{"formula": "Cs2RbTl3I6", "sg": "C2/m", "case": "-1.2% biaxial strain in the (001) plane", "xc": "r²SCAN", "theoretical electronic band gap [eV]": 3.50}
{"formula": "NpCu4Al8", "sg": "I4/mmm", "case": "+4.5% biaxial strain in the (001) plane", "xc": "PET-OMat-S (machine-learned potential)", "mean atomic volume [Å3/atom]": 16.2}
{"formula": "HgCdSTe", "sg": "R3m", "case": "+2% biaxial strain in the (0001) plane", "xc": "PET-OMat-S (machine-learned potential)", "remark": "without LO-TO splitting", "highest-frequency Γ mode without LO–TO splitting [1/cm]": 238}
{"formula": "Al4 Au1 Ni2", "sg": "R-3m, no. 166", "xc": "r²SCAN", "ρ [g/cm^3]": 6.439, "average nearest-neighbor distance ⟨d_NN⟩ [angstrom]": 2.436, "a-axis lattice constant [angstrom]": 3.818, "c lattice constant [angstrom]": 25.88, "mean distance between the gold site and the 8 closest atoms [angstrom]": 2.683}
{"formula": "CaMnCl4", "sg": "P2/m", "xc": "rev-vdW-DF2", "VRH shear modulus G [GPa]": 10.65, "Hill Young's modulus E_H [GPa]": 27.16, "maximum local spin moment [μ_B]": 4.437, "VRH Poisson's ratio": 0.275}
{"formula": "B4 Cr2 In1 V1", "sg": "Pmmm, no. 47", "xc": "r2SCAN+rVV10", "mean atomic volume [Å3/atom]": 9.5}
{"formula": "Al1 Ru1 Ti1", "sg": "Amm2, no. 38", "case": "+3% uniaxial strain along [001]", "xc": "r2SCAN+rVV10", "electronic DOS in a window of about ±0.4 eV centered on the Fermi energy [states/eV per atom]": 0.921}
{"formula": "C2 Cl4 N3 P1", "sg": "Cmcm, no. 63", "case": "at 1.5 GPa", "xc": "TASK", "theoretical electronic band gap [eV]": 4.42}
{"formula": "Cu1 Pd3 Pt2", "sg": "P4/mmm, no. 123", "xc": "PET-OMat-S (machine-learned potential)", "E_form [eV atom⁻¹]": -0.07}
{"formula": "Ge1 Hg3 O4", "sg": "P1, no. 1", "xc": "HLE17", "median energy of optical excitations [eV]": 5.327}
{"formula": "Co1 Cr1 Fe2", "sg": "I-4m2, no. 119", "xc": "MACE-MPA-0 (machine-learned potential)", "stiffness matrix element C44 [GPa]": 126.3, "VRH Poisson's ratio": 0.293}
{"formula": "C1 Cr2 N3 Ti2", "sg": "Cmm2, no. 35", "xc": "r²SCAN", "E_form [eV atom⁻¹]": -1.18}
{"formula": "Cu1 K1 Mg1 Te2", "sg": "P2/c, no. 13", "xc": "GGA-PBEsol", "E_form [eV atom⁻¹]": -0.61}
{"formula": "Sr3ZnO4", "sg": "Pm-3m", "xc": "MACE-MPA-0 (machine-learned potential)", "longitudinal sound speed in the polycrystalline material [km/s]": 5.870, "isotropic aggregate V_S [km/s]": 3.492, "θ_D from elastic constants [K]": 456.5}
{"formula": "Pd2NiSn", "sg": "P4/mmm", "xc": "r²SCAN", "lowest zone-centre optic mode frequency (negative when imaginary) [1/cm]": 107.7}
{"formula": "In4AlP4Sb", "sg": "Imm2", "xc": "GGA-PBEsol", "mean atomic volume [Å3/atom]": 25.9}
{"formula": "Br6 I3 K1 Rb2", "sg": "C2/m, no. 12", "xc": "PET-OMAD-S (machine-learned potential)", "remark": "without LO-TO splitting", "highest-frequency Γ mode without LO–TO splitting [1/cm]": 182}
{"formula": "Co2 Cr1 Zn3", "sg": "Cmmm, no. 65", "xc": "GGA-PBEsol", "magnetic moment [μ_B/atom]": 0.80}
{"formula": "Ge1 Zn2", "sg": "Fm-3m, no. 225", "xc": "rSCAN", "electronic DOS in a window of about ±0.2 eV centered on the Fermi energy [states/eV per atom]": 0.178, "average Fermi velocity [10⁵ m/s]": 10.47}
{"formula": "C4 Cl3 Co1 O4 Si1", "sg": "R3, no. 146", "case": "-1.5% uniaxial strain along [11-20]", "xc": "r2SCAN+rVV10", "mean atomic volume [Å3/atom]": 18.4}
{"formula": "PdAu2Zn5", "sg": "I4/mmm", "case": "at 12 GPa", "xc": "GGA-PBEsol", "mean atomic volume [Å3/atom]": 13.6}
{"formula": "AuGeSb", "sg": "F-43m", "case": "+2% uniaxial strain along [110]", "xc": "r²SCAN", "theoretical electronic band gap [eV]": 0.00}
{"formula": "Ir1 Mn1 O4", "sg": "P2/m, no. 10", "case": "+1% biaxial strain in the (100) plane", "xc": "HSE06", "remark": "doubtful", "magnetic moment [μ_B/atom]": 0.33}
{"formula": "ordered Zr0.8Ti0.2Mg", "sg": "P4/mmm, no. 123", "case": "+2% biaxial strain in the (001) plane", "xc": "GGA-PBEsol", "electronic DOS in a window of about ±0.2 eV centered on the Fermi energy [states/eV per atom]": 0.694, "E(ε) − E(0) [meV per atom]": 2.045, "average of the two in-plane principal stresses (tension taken as positive) [GPa]": 0.848}